Simulation summary

Formula, System, Functional, Remark, Energy relative to AbbA BaaB stacking [meV per unit cell], Interlayer distance between facing atomic planes [Å], Potential step ΔV (upper minus lower vacuum) [mV]
bilayer of GaSe-type Ga2SSe (S-Ga-Ga-Se from the bottom) on GaS with its upper layer shifted 1/6 of the cell's long diagonal from AbbA AccA stacking, "sites lettered from the bottom, anions in capitals, strained to a common lattice, AbbA BaaB is at 1/3", r2SCAN+rVV10, not checked against measurements, 41.55, 3.546, 214.6